Task: estimate the r2SCAN result for CaAl [Cmcm].
Answer: volume per atom 27.5 Å³ per atom

Q: What does r2SCAN+rVV10 give for orthorhombic Bi2CuSbSe5 [Cmc21, #36]?
A: The volume per atom is 25.9 Å³ per atom.

Q: What does r2SCAN give for LaCuP [P63/mmc]?
A: The volume per atom is 20.0 Å³ per atom.

Q: What does r2SCAN give for monoclinic Sr3Au3In8 [C2/m, #12]?
A: The volume per atom is 25.5 Å³ per atom.